Simulation summary

When monoclinic Ca2 Ge3 In4 Si1 (space group Cm, No. 8) is calculated with GGA-PBEsol, the average distance between Ge and its 7 nearest neighbours is 2.887 Å and the average distance between Si and its 7 nearest neighbours is 2.869 Å.